At the HSE06 hybrid DFT level, a through-layer S divacancy on neighbouring sites of the two faces of free-standing single-layer 1T-HfS2 (remark: depends on the cell's size; not checked against measurements) shows a formation energy when neutral (from α-S) of 8.13 eV, a formation energy when neutral (Hf-rich) of 2.81 eV and a formation energy when neutral (S-rich) of 8.13 eV.
At the r2SCAN with half a core hole level, an O atom (neighbours Ga at 1.83 Å (which has 4 O), Zn at 1.98 Å (5 O), In at 2.04 Å (5 O)) in InGaZnO4 with an amorphous structure (defect-free, melt-quenched sample 3, broadened by 1 eV, energy scale aligned to the experimental peak of ZnO) (remark: not checked against measurements; a learned potential made the glass) shows a peak cross-section of the O K-edge absorption (1st of 3 peaks) of 0.93 Mb, a peak cross-section of the O K-edge absorption (2nd of 3 peaks) of 1.06 Mb and a peak cross-section of the O K-edge absorption (3rd of 3 peaks) of 0.43 Mb.